Fe₅Si [P-3m1]; DFT (r2SCAN); Fe 3d partial density of states at the Fermi level per eV per Fe atom: 0.64; Si 3p partial density of states at the Fermi level per eV per Si atom: 0.21
In₂Pa₂S₅ [Cmce]; r2SCAN+rVV10; In 5s partial density of states at the Fermi level per eV per In atom: 0.003; In 5p partial density of states at the Fermi level per eV per In atom: 0.042; Pa 6d partial density of states at the Fermi level per eV per Pa atom: 0.069; Pa 5f partial density of states at the Fermi level per eV per Pa atom: 0.74; S 3p partial density of states at the Fermi level per eV per S atom: 0.014
La₈PtSn₂ [C2/m]; DFT (r2SCAN); La 5d partial density of states at the Fermi level per eV per La atom: 0.95; La 4f partial density of states at the Fermi level per eV per La atom: 0.099; Pt 5d partial density of states at the Fermi level per eV per Pt atom: 0.23; Sn 5s partial density of states at the Fermi level per eV per Sn atom: 0.020; Sn 5p partial density of states at the Fermi level per eV per Sn atom: 0.18
Pd₂Cu₅Au [I4/mmm]; DFT (r2SCAN); Pd 4d partial density of states at the Fermi level per eV per Pd atom: 0.17; Cu 3d partial density of states at the Fermi level per eV per Cu atom: 0.12; Au 5d partial density of states at the Fermi level per eV per Au atom: 0.098
Pd3CuSb8 [R-3]; DFT (r2SCAN); Pd 4d partial density of states at the Fermi level per eV per Pd atom: 0.16; Cu 3d partial density of states at the Fermi level per eV per Cu atom: 0.15; Sb 5s partial density of states at the Fermi level per eV per Sb atom: 0.047; Sb 5p partial density of states at the Fermi level per eV per Sb atom: 0.36
TiRh₃Ga₂ [P4/mmm]; DFT (r2SCAN); Ti 3d partial density of states at the Fermi level per eV per Ti atom: 1.10; Rh 4d partial density of states at the Fermi level per eV per Rh atom: 0.36; Ga 4s partial density of states at the Fermi level per eV per Ga atom: 0.039; Ga 4p partial density of states at the Fermi level per eV per Ga atom: 0.12
SnNb₃S₆ [P6₃/mcm]; DFT (r2SCAN); Sn 5s partial density of states at the Fermi level per eV per Sn atom: 0.017; Sn 5p partial density of states at the Fermi level per eV per Sn atom: 0.083; Nb 4d partial density of states at the Fermi level per eV per Nb atom: 0.74; S 3p partial density of states at the Fermi level per eV per S atom: 0.076
TaNbAuZn [Cmm2]; DFT (r2SCAN); Ta 5d partial density of states at the Fermi level per eV per Ta atom: 0.73; Nb 4d partial density of states at the Fermi level per eV per Nb atom: 0.69; Au 5d partial density of states at the Fermi level per eV per Au atom: 0.10; Zn 3d partial density of states at the Fermi level per eV per Zn atom: 0.013
Ca₂AuSi₂ [C2/m]; DFT (r2SCAN); Ca 3d partial density of states at the Fermi level per eV per Ca atom: 0.26; Au 5d partial density of states at the Fermi level per eV per Au atom: 0.086; Si 3p partial density of states at the Fermi level per eV per Si atom: 0.39
Mg7Rh2Sn2 [Immm]; DFT (r2SCAN); Rh 4d partial density of states at the Fermi level per eV per Rh atom: 0.34; Sn 5s partial density of states at the Fermi level per eV per Sn atom: 0.035; Sn 5p partial density of states at the Fermi level per eV per Sn atom: 0.51
Sc4MgIr2Ga [R-3m]; DFT (r2SCAN); Sc 3d partial density of states at the Fermi level per eV per Sc atom: 0.62; Ir 5d partial density of states at the Fermi level per eV per Ir atom: 0.23; Ga 4s partial density of states at the Fermi level per eV per Ga atom: 0.052; Ga 4p partial density of states at the Fermi level per eV per Ga atom: 0.18
Ca5Bi3 [P63/mcm]; r2SCAN+rVV10; Ca 3d partial density of states at the Fermi level per eV per Ca atom: 0.096; Bi 6s partial density of states at the Fermi level per eV per Bi atom: 0.004; Bi 6p partial density of states at the Fermi level per eV per Bi atom: 0.030
U₂Ru₃Be [R-3m]; DFT (r2SCAN); U 6d partial density of states at the Fermi level per eV per U atom: 0.35; U 5f partial density of states at the Fermi level per eV per U atom: 1.77; Ru 4d partial density of states at the Fermi level per eV per Ru atom: 0.39
Rh₄AgZnGa₂ [P4/mmm]; DFT (r2SCAN); Rh 4d partial density of states at the Fermi level per eV per Rh atom: 0.81; Ag 4d partial density of states at the Fermi level per eV per Ag atom: 0.23; Zn 3d partial density of states at the Fermi level per eV per Zn atom: 0.016; Ga 4s partial density of states at the Fermi level per eV per Ga atom: 0.036; Ga 4p partial density of states at the Fermi level per eV per Ga atom: 0.15
BaNi₂In₂ [C2/m]; DFT (r2SCAN); Ba 5d partial density of states at the Fermi level per eV per Ba atom: 0.35; Ni 3d partial density of states at the Fermi level per eV per Ni atom: 0.70; In 5s partial density of states at the Fermi level per eV per In atom: 0.068; In 5p partial density of states at the Fermi level per eV per In atom: 0.45
Y₂Fe₅Al₅ [Pmmm]; DFT (r2SCAN); Y 4d partial density of states at the Fermi level per eV per Y atom: 0.57; Fe 3d partial density of states at the Fermi level per eV per Fe atom: 0.61; Al 3p partial density of states at the Fermi level per eV per Al atom: 0.25
Mg₄MnPt₁₅ [P4/mmm]; DFT (r2SCAN); Mn 3d partial density of states at the Fermi level per eV per Mn atom: 0.27; Pt 5d partial density of states at the Fermi level per eV per Pt atom: 0.86
Ta2Au [Fmmm]; DFT (r2SCAN); Ta 5d partial density of states at the Fermi level per eV per Ta atom: 0.61; Au 5d partial density of states at the Fermi level per eV per Au atom: 0.11
LaTiNbGe2 [I-4m2]; DFT (r2SCAN); La 5d partial density of states at the Fermi level per eV per La atom: 0.36; La 4f partial density of states at the Fermi level per eV per La atom: 0.060; Ti 3d partial density of states at the Fermi level per eV per Ti atom: 0.95; Nb 4d partial density of states at the Fermi level per eV per Nb atom: 1.10; Ge 4s partial density of states at the Fermi level per eV per Ge atom: 0.009; Ge 4p partial density of states at the Fermi level per eV per Ge atom: 0.12
Sc₆SnAs₂Te₃ [C2/m]; DFT (r2SCAN); Te 5p partial density of states at the Fermi level per eV per Te atom: 0.078
MgTi2Pt2 [P4/mbm]; DFT (r2SCAN); Ti 3d partial density of states at the Fermi level per eV per Ti atom: 0.71; Pt 5d partial density of states at the Fermi level per eV per Pt atom: 0.16
Y₆FeTe₂ [P-62m]; r2SCAN+rVV10; Y 4d partial density of states at the Fermi level per eV per Y atom: 1.01; Fe 3d partial density of states at the Fermi level per eV per Fe atom: 0.52; Te 5s partial density of states at the Fermi level per eV per Te atom: 0.005; Te 5p partial density of states at the Fermi level per eV per Te atom: 0.050
FeCoAl₂ [P4/mmm]; DFT (r2SCAN); Fe 3d partial density of states at the Fermi level per eV per Fe atom: 1.14; Co 3d partial density of states at the Fermi level per eV per Co atom: 0.28; Al 3p partial density of states at the Fermi level per eV per Al atom: 0.099
Sr₄Zn₃Si [Pmm2]; DFT (r2SCAN); Sr 4d partial density of states at the Fermi level per eV per Sr atom: 0.67; Zn 3d partial density of states at the Fermi level per eV per Zn atom: 0.006; Si 3p partial density of states at the Fermi level per eV per Si atom: 0.45